Simulation summary

r²SCAN predicts that MgFeB14 (Imma) has a volume of 7.7 Å³/atom.
r²SCAN predicts that Mg3ZrAg4 (P4/mmm) has a spectral position of the reflectivity minimum of 610 nm and a dip reflectivity R_dip of 55 %.